DFT results

Calculations on ErLuCl6 (erbium lutetium chloride) [C2, No. 5] with r2SCAN+rVV10 yield a theoretical density of 4.02 g/cm3 and an energy relative to competing phases of 4 meV per atom. Calculations on ThCr2Si2-type TbIr2Si2 with r2SCAN meta-GGA yield a formation energy per atom of -1.19 eV atom⁻¹. Calculations on PbZrSi2O8 [I-4m2] with G₀W₀@r2SCAN yield a bandgap calculated with G0W0 of 3.54 eV. Calculations on α-rhodium sesquioxide with evGW0 from r2SCAN yield a lowest direct quasiparticle bandgap at the evGW₀ level of 1.93 eV. As measured, Rh2O3 (III, Pbca) has a band gap of 1.2 eV. Calculations on Na5(N3)Cl4 [R-3m] with r2SCAN meta-GGA yield a cell volume per atom of 19.8 A^3/atom. Calculations on MgBe2N2 (magnesium beryllium nitride) [P-3m1, No. 164] with r2SCAN meta-GGA yield a calculated bandgap of 4.78 eV. Calculations on LiCl·H2O [Pmma, No. 51] (ion: Li, by: vacancy, directions: 3) with r2SCAN (on a learned potential's structures, which DFT didn't relax again where its forces were small, with any size correction from that potential's own relaxations) yield a 3D percolation barrier for vacancy-mediated Li migration of 0.44 eV. With r2SCAN meta-GGA, we obtain for disodium thiosulfate (Na2S2O3) [Cmc2_1, No. 36] a formation energy per atom of -1.52 eV atom⁻¹. When Na2S2O3 (monoclinic, P21/c) is measured, the formation enthalpy is -1117 kJ/mol (298 K). Calculations on the (110) surface of NiBe [Pm-3m] (no spin) with r2SCAN meta-GGA yield an electron work function of 5.21 eV. With r2SCAN meta-GGA, we obtain for intermetallic CaAl6 [P4_2/mnm, No. 136] a total magnetic moment per atom of 0.00 μ_B/atom. With VASP (PBE), we obtain for a 20 µm, 7 × 10¹⁵ cm⁻³ doped 4H-SiC epilayer a V_BR of 1450 V, a critical electric field of 1.87 MV/cm and an electric field at α_n = 10⁴ cm⁻¹ of 1.99 MV/cm. Calculations on caesium cadmium chloride (CsCdCl3) [P6_3/mmc, No. 194] with r2SCAN+rVV10 yield an E_ST(h⁺) of 0.52 eV and a self-trapped hole (STH) level above E_v of 2.16 eV. With GGA-PBE, we obtain for delta-YH2 [Fm-3m] a theoretical density of 4.28 g/cm3, an energy relative to competing phases of -26 meV per atom, an E_coh per atom of 3.62 eV atom⁻¹ and a density of states at the Fermi level of 0.23 per eV per atom. As measured, it has a density of 4.29 g/cm³ (fcc). Calculations on the (001) surface plane of KScCl2F2 [P4/mmm, No. 123] (alternative termination) with r2SCAN meta-GGA (remark: may be polar) yield a surface energy σ of 1.36 J/m2. With r2SCAN meta-GGA, we obtain for the (0001) surface plane of intermetallic ThAu2 [P6/mmm, No. 191] an electron work function of 3.93 eV. Calculations on cesium tetrahydroaluminate (CsAlH4) [I4_1/amd, No. 141] with HSE06 hybrid DFT yield a calculated bandgap of 5.40 eV. With r2SCAN+rVV10, we obtain for Ba2ThN2 (barium thorium nitride) [P-3m1, No. 164] a cell volume per atom of 25.9 A^3/atom. Calculations on Pd2In2O7 (palladium indium oxide) [Fd-3m, No. 227] with HSE06 hybrid DFT yield a calculated bandgap of 3.36 eV. With r2SCAN meta-GGA, we obtain for intermetallic BaNi4In [F-43m, No. 216] a theoretical density of 8.40 g/cm3, an E_coh per atom of 3.72 eV atom⁻¹ and a density of states at the Fermi level of 0.474 per eV per atom. With r2SCAN+rVV10, we obtain for the (01-12) surface plane of PbZnF6 (lead zinc fluoride) [R-3, No. 148] an ionization energy (IE) calculated with a semilocal XC functional of 10.43 eV and a semi-local DFT electron affinity (EA) of 8.05 eV. Calculations on the H–Si–O–Si–F dimer structure with VASP (PBE, half hole) yield a Si 2p CLS (right atom) of 1.91 eV. With GGA-PBE, we obtain for intermetallic Ba2Bi [P6_3/mmc, No. 194] a total magnetic moment per atom of 0.00 μ_B/atom. With GGA-PBE, we obtain for the (001) surface plane of YRu2Si2 (yttrium ruthenium silicide) [I4/mmm, No. 139] a surface energy σ of 1.53 J/m2. With r2SCAN meta-GGA, we obtain for CoFe2Se4 [C2/m] a total magnetic moment per atom of 0.00 μ_B/atom.